DFT results

CHGNet 0.3.0 (machine-learned potential) run on bcc Sn finished: ΔE vs. the cubic diamond phase = -91.91 meV atom⁻¹